1. Ba3STe2 in P-3m1: r2SCAN orientationally averaged effective hole mass (harmonic average) 0.510 mₑ
2. MgZnPN₃ in Cm, 2 + 2 superlattice: N12 orientationally averaged effective hole mass (harmonic average) 2.256 mₑ
3. CsKCAs₂ in C2/m, 4 + 4 superlattice: r2SCAN+D3(BJ) (remark: doubtful) orientationally averaged effective hole mass (harmonic average) 1.148 mₑ
4. Sr3Ca3SeTeS4 in P1, 1 + 1 superlattice: r2SCAN orientationally averaged effective hole mass (harmonic average) 0.536 mₑ
5. ordered Mg₀.₅Zn₀.₅S in P3m1, 1 + 1 superlattice: WC orientationally averaged effective hole mass (harmonic average) 0.499 mₑ, modulus of rigidity (Hill average) 21.41 GPa, Hill-averaged Young's modulus 57.77 GPa, Poisson's ratio (Voigt–Reuss–Hill average) 0.349, longitudinal wave velocity of the polycrystalline aggregate 5.563 km/s, transverse sound velocity v_t of the polycrystalline aggregate 2.680 km/s
6. UAs₂O₆ in C2/m: rVV10 orientationally averaged effective hole mass (harmonic average) 1.507 mₑ, highest Γ-point phonon frequency of the simulation cell 798.6 1/cm
7. CdHgC₂N₄ in R3̄m, 2 + 2 superlattice: HSE06 (remark: doubtful) orientationally averaged effective hole mass (harmonic average) 1.066 mₑ
8. LiScS₂ in P3m1: vdW-DF2 orientationally averaged effective hole mass (harmonic average) 0.557 mₑ, median optical transition energy E_med 4.694 eV
9. Ga2SSe2 in I41md: r2SCAN orientationally averaged effective hole mass (harmonic average) 0.447 mₑ, median optical transition energy E_med 5.994 eV
10. PbO in Pmn2₁: HSE06 orientationally averaged effective hole mass (harmonic average) 1.729 mₑ
11. AgCuZrS₃ in Cmcm: PBEsol (remark: doubtful) orientationally averaged effective hole mass (harmonic average) 0.512 mₑ
12. LiNbFeSn in F4̄3m: PBEsol orientationally averaged effective hole mass (harmonic average) 0.897 mₑ
13. AuGaS₂ in I4̄2d: r2SCAN orientationally averaged effective hole mass (harmonic average) 0.194 mₑ
14. ZnSiAsP in I212121, 1 + 1 superlattice: r2SCAN orientationally averaged effective hole mass (harmonic average) 0.261 mₑ
15. NiPtO4 in P-3m1, 1 + 1 superlattice: LDA+U (remark: doubtful: the gap is so narrow that the bands may be inverted) orientationally averaged effective hole mass (harmonic average) 2.374 mₑ
16. Mg₂Sn₂SbPAs₂ in P1, 1 + 1 superlattice: PBEsol orientationally averaged effective hole mass (harmonic average) 0.122 mₑ
17. Cs₂MnCdBr₆ in P3̄m1, 1 + 1 superlattice: r2SCAN (remark: doubtful) orientationally averaged effective hole mass (harmonic average) 1.702 mₑ
18. AgPN₂ in I4̄2d: HSE06 orientationally averaged effective hole mass (harmonic average) 1.147 mₑ
19. CuAu-type CuInS₂: r2SCAN orientationally averaged effective hole mass (harmonic average) 0.224 mₑ, modulus of rigidity (Hill average) 27.16 GPa, Hill-averaged Young's modulus 72.63 GPa, elastic constant C11 124.0 GPa, elastic constant C12 38.38 GPa, elastic constant C13 62.40 GPa; vs measured: CuInS2 (roquesite, I-42d): hole mass = 1.3 m_e (Hall effect)
20. Mg3ZnSeSTe2 in Pm, 2 + 2 superlattice: r2SCAN+D4 orientationally averaged effective hole mass (harmonic average) 0.526 mₑ
21. SrCaGe₂O₆ in P4/mmm, 1 + 1 superlattice: AM05 (remark: doubtful) orientationally averaged effective hole mass (harmonic average) 0.902 mₑ
22. B₂AsP in Pmc2₁: MGGAC orientationally averaged effective hole mass (harmonic average) 0.325 mₑ
23. zinc-blende ZnS in F-43m: HSE06 orientationally averaged effective hole mass (harmonic average) 0.396 mₑ; vs measured: hole mass = 0.59 m_e (zincblende, 300 K)
24. CuCNSe in R3m: r2SCAN orientationally averaged effective hole mass (harmonic average) 0.532 mₑ